Simulation summary

Q: What does r2SCAN+U give for Mn2O6Sn [Pnma]?
A: The formation energy is -1.80 eV/atom.

Q: What does DFT-PBEsol give for interstitial H in Y16Pt7Ge8 [Pm]?
A: The binding energy of one added H atom is 0.94 eV, the volume that one added H atom takes up is 0.5 Å³ and the change of the cell's net moment with one H atom added is 0.00 μB.

Q: What does DFT-r2SCAN give for Fe2HfMn4Nb3Si2 [Cm]?
A: The volume is 13.8 Å³/atom.

Task: estimate the DFT-r2SCAN result for a (010) slab of B4CrLa [Pbam].
Answer: work function 3.32 eV

Task: estimate the DFT-r2SCAN result for Cu6Ni4Pt4Sb5 [I-4].
Answer: volume 14.8 Å³/atom

Q: What does DFT-HSE06 give for NiS18Zn18 [P3m1]?
A: The density is 4.15 g/cm³ and the energy above competing phases is 50 meV/atom.

Q: What does r2SCAN+rVV10 give for Y5GaTe4 [C2/m]?
A: The volume is 28.5 Å³/atom.

Q: What does DFT-r2SCAN give for CLaSi2W2 [P4/mmm]?
A: The formation energy is -0.42 eV/atom.